Calculated properties

Task: estimate the RPBE result for the tetragonal Pd4Fe(121) surface (I4/m).
Answer: DFT-RPBE adsorption energy E_ads of N 0.59 eV

Q: What does RPBE give for monoclinic Sc3SbSe2 (C2/c)?
A: The DFT-RPBE adsorption energy E_ads of N is 0.36 eV.